the dissociation of adsorbed SiBrCl2 into adsorbed SiBrCl and adsorbed Cl on the Si-terminated (021) surface of C49-TiSi2 (indexed with a < c < b) was studied in harmonic transition-state theory on rev-vdW-DF2 (remark: this method missed its lab check on barriers; the saddle has no imaginary mode on a rigid slab; the barrier may be too low, as DFT didn't follow the whole path), where its log10(k1/s⁻¹), forward step, T = 200 °C equals 8.6, its log10(k1/s⁻¹), forward step, T = 300 °C equals 9.3, its log10(k1/s⁻¹), forward step, T = 400 °C equals 9.8 and its log10 of the reverse rate constant in s⁻¹ at 300 °C, per site at unit coverages equals 3.8.
Within harmonic transition-state theory on r2SCAN+rVV10//rev-vdW-DF2, the reaction IrO(EtCp)* → Ir(EtCp)* + O* on Ir(211) (remark: the same calculation in rev-vdW-DF2 missed its lab check on barriers) is found to have a log10(k1/s⁻¹), forward step, T = 200 °C of 8.8, a log10(k1/s⁻¹), forward step, T = 300 °C of 9.5, a log10(k1/s⁻¹), forward step, T = 400 °C of 10.0 and a log10 of the reverse rate constant in s⁻¹ at 300 °C, per site at unit coverages of 0.8.
cyclo[C(C(CH2)2)CHCHC(CH3)CHCH]* → cyclo[C(C(CH2)2)CCHC(CH3)CHCH]* + H* on Ru(10-15) was studied in harmonic transition-state theory on rev-vdW-DF2 (remark: this method missed its lab check on barriers), where its log10(k1/s⁻¹), forward step, T = 200 °C equals 7.4, its log10(k1/s⁻¹), forward step, T = 300 °C equals 8.3, its log10(k1/s⁻¹), forward step, T = 400 °C equals 8.9 and its log10 of the reverse rate constant in s⁻¹ at 300 °C, per site at unit coverages equals 6.1.
the loss of one Cl atom from adsorbed MoCl3 to the Mo(111) surface, leaving MoCl2* and Cl* was studied in harmonic transition-state theory on r2SCAN+rVV10//rev-vdW-DF2 (remark: the same calculation in rev-vdW-DF2 missed its lab check on barriers), where its log10(k1/s⁻¹), forward step, T = 200 °C equals 9.9, its log10(k1/s⁻¹), forward step, T = 300 °C equals 10.4, its log10(k1/s⁻¹), forward step, T = 400 °C equals 10.7 and its log10 of the reverse rate constant in s⁻¹ at 300 °C, per site at unit coverages equals 7.8.
the dissociation of adsorbed C2H4 into adsorbed CH2CH and H on Mo/Si-terminated tetragonal MoSi2(110) was studied in harmonic transition-state theory on r2SCAN+rVV10//rev-vdW-DF2 (remark: the same calculation in rev-vdW-DF2 missed its lab check on barriers), where its log10(k1/s⁻¹), forward step, T = 200 °C equals 7.4, its log10(k1/s⁻¹), forward step, T = 300 °C equals 8.5, its log10(k1/s⁻¹), forward step, T = 400 °C equals 9.2, its log10 of the reverse rate constant in s⁻¹ at 300 °C, per site at unit coverages equals 10.0 and its log10 γ at 300 °C, γ = reaction probability per gas-surface collision equals 0.0.
the elementary step SiFI3* + * → SiFI2* + I* on NbSi2(10-12) with Si termination was studied in harmonic transition-state theory on optB88-vdW//rev-vdW-DF2 (remark: the same calculation in rev-vdW-DF2 missed its lab check on barriers), where its log10(k1/s⁻¹), forward step, T = 200 °C equals 11.1, its log10(k1/s⁻¹), forward step, T = 300 °C equals 11.4, its log10(k1/s⁻¹), forward step, T = 400 °C equals 11.6, its log10 of the reverse rate constant in s⁻¹ at 300 °C, per site at unit coverages equals -2.2 and its log10 γ at 300 °C, γ = reaction probability per gas-surface collision equals -0.1.
Within harmonic transition-state theory on rev-vdW-DF2, the reaction RhCl(CO)* → RhCl* + CO* on Rh(111) precovered with 7.9 O per nm² (1.01 nm² cell) (remark: this method missed its lab check on clean surfaces' barriers; the layer rearranges into a higher form than its reference, and a lower one may exist; the barrier may be too high, as the path starts above the reactants' lowest state; the search may have missed a lower arrangement of the layer) is found to have a log10(k1/s⁻¹), forward step, T = 200 °C of 2.2, a log10(k1/s⁻¹), forward step, T = 300 °C of 4.0, a log10(k1/s⁻¹), forward step, T = 400 °C of 5.3 and a log10 of the reverse rate constant in s⁻¹ at 300 °C, per site at unit coverages of 6.1.
Within harmonic transition-state theory on r2SCAN+rVV10//rev-vdW-DF2, the bond-breaking step that turns adsorbed SiHCl2 into adsorbed SiCl2 plus hydrogen adatom on Co/Si-terminated CoSi2(110) (remark: the same calculation in rev-vdW-DF2 missed its lab check on barriers) is found to have a log10(k1/s⁻¹), forward step, T = 200 °C of 13.0, a log10(k1/s⁻¹), forward step, T = 300 °C of 13.1, a log10(k1/s⁻¹), forward step, T = 400 °C of 13.1 and a log10 of the reverse rate constant in s⁻¹ at 300 °C, per site at unit coverages of 12.3.
HN(CH3)2 formation on Al/Ir-terminated IrAl(110) via Al(N(CH3)2) + H → Al + HN(CH3)2 (all species adsorbed) was studied in harmonic transition-state theory on RPBE//rev-vdW-DF2 (remark: the saddle has no imaginary mode on a rigid slab; the saddle is only one stage's, and another may be higher; DFT didn't follow the whole path), where its log10 k_fwd (s⁻¹ per site, unit coverages) at 200 °C equals -6.3, its log10 k_fwd (s⁻¹ per site, unit coverages) at 300 °C equals -3.2, its log10 k_fwd (s⁻¹ per site, unit coverages) at 400 °C equals -1.0 and its log10 of the reverse rate constant in s⁻¹ at 300 °C, per site at unit coverages equals 9.5.
the loss of one H atom from adsorbed CH3CH2C to the Co(0001) surface, leaving CH3CHC* and H* was studied in harmonic transition-state theory on optB88-vdW//rev-vdW-DF2 (remark: the same calculation in rev-vdW-DF2 missed its lab check on barriers), where its log10(k1/s⁻¹), forward step, T = 200 °C equals 6.7, its log10(k1/s⁻¹), forward step, T = 300 °C equals 7.8, its log10(k1/s⁻¹), forward step, T = 400 °C equals 8.5 and its log10 of the reverse rate constant in s⁻¹ at 300 °C, per site at unit coverages equals 8.1.
Within harmonic transition-state theory on rev-vdW-DF2, BO* → B* + O* on W(110) (remark: this method missed its lab check on barriers) is found to have a log10(k1/s⁻¹), forward step, T = 200 °C of 2.2, a log10(k1/s⁻¹), forward step, T = 300 °C of 4.1, a log10(k1/s⁻¹), forward step, T = 400 °C of 5.4 and a log10 of the reverse rate constant in s⁻¹ at 300 °C, per site at unit coverages of 0.4.
Within harmonic transition-state theory on optB88-vdW//rev-vdW-DF2, the loss of one O atom from adsorbed CH3NCH(O)O to the Cu(111) surface, leaving CH3NCHO* and O* (remark: the same calculation in rev-vdW-DF2 missed its lab check on barriers) is found to have a log10(k1/s⁻¹), forward step, T = 200 °C of 11.3, a log10(k1/s⁻¹), forward step, T = 300 °C of 11.6, a log10(k1/s⁻¹), forward step, T = 400 °C of 11.8 and a log10 of the reverse rate constant in s⁻¹ at 300 °C, per site at unit coverages of 0.6.
Within harmonic transition-state theory on optB88-vdW//rev-vdW-DF2, the reaction Si3H8* + Cl* → SiH3SiH2SiH2* + HCl* on Ni/Si-terminated NiSi(010) (axes b < a < c) (remark: the same calculation in rev-vdW-DF2 missed its lab check on barriers; an adsorbate has partly split) is found to have a log10 k_fwd (s⁻¹ per site, unit coverages) at 200 °C of -1.0, a log10 k_fwd (s⁻¹ per site, unit coverages) at 300 °C of 1.3 and a log10 k_fwd (s⁻¹ per site, unit coverages) at 400 °C of 3.0.
the reaction Al(CH3)2(Cp)* → Al(CH3)2* + (Cp)* on Al-terminated RuAl(100) was studied in harmonic transition-state theory on optB88-vdW//rev-vdW-DF2 (remark: the same calculation in rev-vdW-DF2 missed its lab check on barriers), where its log10(k1/s⁻¹), forward step, T = 200 °C equals 11.3, its log10(k1/s⁻¹), forward step, T = 300 °C equals 11.7, its log10(k1/s⁻¹), forward step, T = 400 °C equals 12.0, its log10 of the reverse rate constant in s⁻¹ at 300 °C, per site at unit coverages equals 11.5 and its log10 γ at 300 °C, γ = reaction probability per gas-surface collision equals 0.0.
the bond-breaking step that turns adsorbed PF3 into adsorbed PF2 plus fluorine adatom on Al/Rh-terminated RhAl(110) was studied in harmonic transition-state theory on r2SCAN+rVV10//rev-vdW-DF2 (remark: the same calculation in rev-vdW-DF2 missed its lab check on barriers), where its log10(k1/s⁻¹), forward step, T = 200 °C equals 1.7, its log10(k1/s⁻¹), forward step, T = 300 °C equals 3.8, its log10(k1/s⁻¹), forward step, T = 400 °C equals 5.2, its log10 of the reverse rate constant in s⁻¹ at 300 °C, per site at unit coverages equals 1.9 and its log10 γ at 300 °C, γ = reaction probability per gas-surface collision equals 0.0.
Within harmonic transition-state theory on r2SCAN+rVV10//rev-vdW-DF2, I atom transfer from adsorbed CH3I to the Si-terminated (112) surface of tetragonal WSi2, leaving CH3* (remark: the same calculation in rev-vdW-DF2 missed its lab check on barriers) is found to have a log10(k1/s⁻¹), forward step, T = 200 °C of 7.5, a log10(k1/s⁻¹), forward step, T = 300 °C of 8.3, a log10(k1/s⁻¹), forward step, T = 400 °C of 8.8, a log10 of the reverse rate constant in s⁻¹ at 300 °C, per site at unit coverages of -12.1 and a log10 γ at 300 °C, γ = reaction probability per gas-surface collision of -1.7.
Within harmonic transition-state theory on optB88-vdW//rev-vdW-DF2, the reaction Ti(N(CH3)2)N* → Ti(N(CH3)2)* + N* on N/Ti-terminated TiN(100) (remark: the same calculation in rev-vdW-DF2 missed its lab check on barriers) is found to have a log10(k1/s⁻¹), forward step, T = 200 °C of -21.2, a log10(k1/s⁻¹), forward step, T = 300 °C of -15.1, a log10(k1/s⁻¹), forward step, T = 400 °C of -10.8 and a log10 of the reverse rate constant in s⁻¹ at 300 °C, per site at unit coverages of 11.8.
Within harmonic transition-state theory on r2SCAN+rVV10//rev-vdW-DF2, the elementary step CH2NH2* + * → CH2NH* + H* on TaSi2(10-12) with Si termination (remark: the same calculation in rev-vdW-DF2 missed its lab check on barriers) is found to have a log10(k1/s⁻¹), forward step, T = 200 °C of 0.7, a log10(k1/s⁻¹), forward step, T = 300 °C of 2.9 and a log10(k1/s⁻¹), forward step, T = 400 °C of 4.4.
Within harmonic transition-state theory on optB88-vdW//rev-vdW-DF2, the reaction Mo((CH3)3CNH)(NH2)* → Mo(NH2)* + (CH3)3CNH* on Mo/N-terminated β-Mo2N(001) (remark: the same calculation in rev-vdW-DF2 missed its lab check on barriers; the program warned about an electronic state) is found to have a log10(k1/s⁻¹), forward step, T = 200 °C of 1.4, a log10(k1/s⁻¹), forward step, T = 300 °C of 3.4 and a log10(k1/s⁻¹), forward step, T = 400 °C of 4.8.
Within harmonic transition-state theory on RPBE//rev-vdW-DF2, the bond-breaking step that turns adsorbed Al(CH3)Cl2 into adsorbed Al(CH3)Cl plus chlorine adatom on Al/Sc-terminated Al3Sc(111) is found to have a log10(k1/s⁻¹), forward step, T = 200 °C of 11.4, a log10(k1/s⁻¹), forward step, T = 300 °C of 11.6, a log10(k1/s⁻¹), forward step, T = 400 °C of 11.7, a log10 of the reverse rate constant in s⁻¹ at 300 °C, per site at unit coverages of 9.5 and a log10 γ at 300 °C, γ = reaction probability per gas-surface collision of 0.0.
Within harmonic transition-state theory on r2SCAN+rVV10//rev-vdW-DF2, the reaction AlH(Me-amd)* → Al(Me-amd)* + H* on Al/Ni-terminated NiAl(110) (Me-amd: N,N'-dimethylacetamidinate) (remark: the same calculation in rev-vdW-DF2 missed its lab check on barriers) is found to have a log10(k1/s⁻¹), forward step, T = 200 °C of 12.3, a log10(k1/s⁻¹), forward step, T = 300 °C of 12.4, a log10(k1/s⁻¹), forward step, T = 400 °C of 12.6 and a log10 of the reverse rate constant in s⁻¹ at 300 °C, per site at unit coverages of 11.1.
Within harmonic transition-state theory on RPBE//rev-vdW-DF2, SiH3SiH2* decomposition to SiH3* + SiH2* on an Si-terminated IrSi(011) slab with axes labelled so that b < a < c (remark: an adsorbate has partly split; further bonds break past the saddle) is found to have a log10(k1/s⁻¹), forward step, T = 200 °C of 6.2, a log10(k1/s⁻¹), forward step, T = 300 °C of 7.4 and a log10(k1/s⁻¹), forward step, T = 400 °C of 8.2.
Within harmonic transition-state theory on rev-vdW-DF2, TaCl5* + AlI2* → TaCl4* + AlClI2* on Al3Ta(110) (Al termination) (remark: this method missed its lab check on barriers) is found to have a log10 k_fwd (s⁻¹ per site, unit coverages) at 200 °C of 11.3, a log10 k_fwd (s⁻¹ per site, unit coverages) at 300 °C of 11.5 and a log10 k_fwd (s⁻¹ per site, unit coverages) at 400 °C of 11.6.
Within harmonic transition-state theory on optB88-vdW//rev-vdW-DF2, the reaction CH2C* → CHC* + H* on Si-terminated MnP-type RhSi(011) (axes b < a < c) (remark: the same calculation in rev-vdW-DF2 missed its lab check on barriers) is found to have a log10(k1/s⁻¹), forward step, T = 200 °C of 1.5, a log10(k1/s⁻¹), forward step, T = 300 °C of 3.5, a log10(k1/s⁻¹), forward step, T = 400 °C of 5.0 and a log10 of the reverse rate constant in s⁻¹ at 300 °C, per site at unit coverages of 4.5.